WSe2 (6 layers) in stacking configuration AbA→BcB→CaC→AbA→BcB→AbA, stacking listed bottom to top, anions in uppercase
functional: r²SCAN+rVV10
remark: not checked against measurements
average electrostatic potential at the atoms of layer 5 relative to those of layer 4 (layers numbered from the bottom): -47.9 mV
interlayer electron transfer from layer 4 up to layer 5: 1.47 ×10¹² cm⁻²
average electrostatic potential at the atoms of layer 6 relative to those of layer 5 (layers numbered from the bottom): 38.8 mV
interlayer electron transfer from layer 5 up to layer 6: -1.36 ×10¹² cm⁻²